Calculated properties

With MACE-MPA-0 (machine-learned potential), we obtain for KLaRu2O6 (Amm2) a K0 of 143 GPa.